Simulation summary

r2SCAN on HSE06 geometries run on alpha-Al₂O₃, Cl(O)–Hᵢ, charge +1, spin 1/2, about C1 symmetry, nucleus: Al with 5 O at 1.78 to 2.04 Å, 1 H at 1.83 Å and 1 Cl at 2.26 Å, 1.83 Å from the atom with the most spin (remark: this charge is never the stable one; the isotropic part lacks core polarization) finished: isotropic ²⁷Al hyperfine coupling a = -25.3 MHz, axial ²⁷Al hyperfine coupling b (A∥ = a + 2b) = 5.34 MHz